| Crystal | Space group | Case | Theory | Remark | Result |
|---|---|---|---|---|---|
| SiGe | Pnnm | (010) surface, 11.8 Å film, hydrogen-capped | r2SCAN meta-GGA | - | valence band maximum below the vacuum level 4.61 eV |
| CrVO4-type InPO4 | - | Pb-on-In substitution (Pb_In), sublattice concentration 1/8 | DFT (PBEsol) | - | total spin magnetic moment of the cell 0.926 μ_B; largest single-site spin moment (m_max) 0.183 μ_B |
| ordered Ba0.75Ca0.25Te | Cmmm | - | DFT (PBEsol) | doubtful | average electron effective mass 0.36 m0 |
| ordered Sn0.5Ge0.25Si0.25 | P63mc | Sb-on-Sn substitution (Sb_Sn) (next to 1 Ge and 3 Sn), sublattice concentration 1/16 | DFT (PBEsol) | - | electronic DOS in a window of about ±0.4 eV centered on the Fermi energy 0.282 states/eV per atom |
| Pd14CuBi | Amm2 | neutral antisite Cu on the Pd sublattice (Cu_Pd) (site 1 of 7), 32-atom supercell | r²SCAN+SOC | - | electronic DOS in a window of about ±0.4 eV centered on the Fermi energy 1.216 states/eV per atom |
| PdAsS(001) | P213 | 5.9 Å slab | HSE06 hybrid DFT | - | calculated E_gap 0.00 eV |
| SrIrZnSn | R3m | Pb-on-Sn substitution (Pb_Sn), sublattice concentration 1/8 | MS1 | doubtful: it includes the strain energy of another functional's geometry | energy of substitution 0.67 eV |
| MnNiS4 | - | 2D sheet | HSE06 hybrid DFT | doubtful | E_vac − E_CBM 5.21 eV |
| CrPdAs | Pnma | (010) surface, 5.7 Å film | r²SCAN+rVV10 | - | work function 4.68 eV |
| InGa2N2As | Imm2 | - | PET-OMat-S (machine-learned potential) | - | formation enthalpy -0.09 eV per atom |
| Fe2C(010) | Pbcm | 9.7 Å slab | GAM | doubtful: it includes the strain energy of another functional's geometry | surface energy per unit area 2.68 J/m² |
| Li5CuO4 | C2/m | - | HSE06 hybrid DFT | - | a-axis length 4.612 Å; unit-cell parameter b 9.163 Å; unit cell dimension c 4.597 Å; density ρ 2.871 g/cc; average nearest-neighbor distance 1.888 Å; average distance d_avg from Cu to the 4 nearest atoms 1.846 Å |
| Hf2Si(100) | I4/mcm | 13.0 Å slab | HISS | - | work function 2.72 eV |
| Pb2SiGeO6 | Fm-3m | - | RPA@r²SCAN | - | formation enthalpy -1.77 eV per atom |
| Hf3CoGa3 | C2/m | - | r2SCAN meta-GGA | - | a-axis length 9.882 Å; unit-cell parameter b 3.917 Å; unit cell dimension c 13.12 Å; density ρ 11.12 g/cc; average nearest-neighbor distance 2.548 Å; β (conventional cell) 109.1 deg |
| Co2NiSi3 | - | (11-20) surface slab, approximately 8 Å thick, {110} in cubic notation, with palladium replacing the outermost cobalt | DFT (PBEsol) | - | average nearest-neighbor distance 2.342 Å; height difference Δz between the highest and lowest atoms 6.737 Å; substituent–host nearest-neighbor distance in the film 2.379 Å |